* tetragonal Cd5OS4 (I-4m2), (100) face, atoms: as cut: r2SCAN+rVV10 semilocal ionization energy 5.48 eV, CBM depth below vacuum (semi-local functional) 4.33 eV